Computed values

Formula & Theory & Remark & Result \\
\hline
Zr solute in Al under +1 GPa at T = 520 °C & our DFT code (LDA) & positive pressure is hydrostatic tension & exchange barrier 1.08 eV; attempt frequency 5.35 THz; activation energy of the solute's diffusion 1.83 eV; log10 of the solute's D in cm²/s -13.24 \\
Tl solute in Ag under −1.5 GPa at T = 500 °C & our DFT code (LDA) & positive pressure is hydrostatic tension & exchange barrier 0.422 eV; solute's relaxation volume 7.00 Å³; activation energy of the solute's diffusion 1.89 eV; log10 of the solute's D in cm²/s -14.19 \\
Al solute in Cu under −0.9 GPa at T = 600 °C & VASP (PBE) & positive pressure is hydrostatic tension & exchange barrier 0.588 eV; solute's relaxation volume 3.19 Å³; activation energy of the solute's diffusion 1.91 eV; log10 of the solute's D in cm²/s -12.77 \\
Sc in Al at 520 °C and +1 GPa & our DFT code (LDA) & positive pressure is hydrostatic tension & exchange barrier 0.799 eV; attempt frequency 6.40 THz; activation energy of the solute's diffusion 1.56 eV; log10 of the solute's D in cm²/s -11.46 \\
Bi solute in Ag under +1.5 GPa at T = 480 °C & PBEsol & positive pressure is hydrostatic tension & exchange barrier 0.375 eV; solute's relaxation volume 11.1 Å³; attempt frequency 1.87 THz \\
Tl in Rh at 770 °C & our DFT code (LDA) & - & exchange barrier 0.737 eV; attempt frequency 2.43 THz; activation energy of the solute's diffusion 3.44 eV; log10 of the solute's D in cm²/s -18.48 \\
Sb in Ag at 415 °C and −1.4 GPa & PBEsol & positive pressure is hydrostatic tension & exchange barrier 0.524 eV; solute's relaxation volume 6.74 Å³ \\
Hf solute in Rh under −1.4 GPa at T = 770 °C & PBEsol & positive pressure is hydrostatic tension & exchange barrier 1.04 eV; attempt frequency 2.86 THz \\
Tl in Al at 480 °C and +1.5 GPa & our DFT code (LDA) & positive pressure is hydrostatic tension & exchange barrier 0.0877 eV; solute's relaxation volume 12.3 Å³; attempt frequency 1.37 THz; log10 of the solute's D in cm²/s -7.249 \\
Mg solute in Al under +0.6 GPa at T = 220 °C & our DFT code (LDA) & positive pressure is hydrostatic tension & exchange barrier 0.434 eV; solute's relaxation volume 4.55 Å³; attempt frequency 5.34 THz; log10 of the solute's D in cm²/s -14.17 \\
In solute in Ag under −0.5 GPa at T = 340 °C & VASP (PBE) & positive pressure is hydrostatic tension & exchange barrier 0.392 eV; log10 of the solute's D in cm²/s -13.58 \\
Tl in Cu at 480 °C and +1.5 GPa & PBEsol & positive pressure is hydrostatic tension & exchange barrier 0.290 eV; solute's relaxation volume 11.5 Å³; attempt frequency 2.31 THz \\